Calculated properties

r2SCAN on r2SCAN+rVV10 geometries gives one He atom in amorphous InGaZnO4 (at one cell's lowest site, centred 2.49 Å from the nearest atom of the undisturbed glass, closest contact He to O 2.55 Å) (remark: not checked against measurements; a learned potential made the glass) an insertion energy (from the gas phase, negative when bound) of 0.13 eV.